Crystal; Space group; Functional; Magnetic moment per atom [μB per atom]
TcRu; P-6m2; r2SCAN meta-GGA; 0.00
orthorhombic Cd₃Zr₂O₇; No. 36; r²SCAN+rVV10; 0.00